Simulation summary

r²SCAN run on Pb4Ir4O13 (space group F-43m) finished: theoretical density = 11.11 g/cc, E_coh = 4.78 eV/atom, density of states at the Fermi level = 0.346 per eV per atom